Computed values

compound & space group & case & theory & remark & result \\
\hline
CeB6 & Pm-3m & (111) surface, 7.1 Å film & DFT-PBEsol & doubtful & DOS near EF (about ±0.2 eV) 0.681 states/eV per atom; spin polarization P close to the Fermi level 62.66 % \\
(0 1 0) orthorhombic ordered Zr0.5Ti0.5C surface & Pmmn, #59 & t_film = 9.0 Å & DFT (r2SCAN) & - & DOS near EF (about ±0.2 eV) 0.140 states/eV per atom \\
ZrN & P63/mmc & (10-10) surface, 8.2 Å film & WC & - & DOS near EF (about ±0.2 eV) 0.360 states/eV per atom \\
zirconium & - & thin film exposing the (0001) face, thickness ≈ 8 Å, Fe substituted for the outermost Zr & DFT-PBE & - & DOS near EF (about ±0.2 eV) 1.508 states/eV per atom; spin polarization P close to the Fermi level -76.35 %; largest on-site spin moment 2.527 Bohr magnetons \\
(0 1 0) orthorhombic titanium monosilicide surface & Cmmm, #65 & t_film = 4.1 Å & LDA (VWN) & - & DOS near EF (about ±0.2 eV) 0.567 states/eV per atom \\
Ta5NbN6 & P-62m & (10-10) surface, 4.5 Å film & DFT-PBEsol & - & DOS near EF (about ±0.2 eV) 0.910 states/eV per atom \\
tetragonal CoFe2Mn & P4mm, #99 & - & RPBE & - & DOS near EF (about ±0.2 eV) 0.688 states/eV per atom; average vF 2.543 10⁵ m/s; spin polarization P close to the Fermi level 54.55 %; largest on-site spin moment 2.584 Bohr magnetons \\
bcc tantalum & - & - & DFT-PBE & - & DOS near EF (about ±0.2 eV) 1.351 states/eV per atom; average vF 5.871 10⁵ m/s \\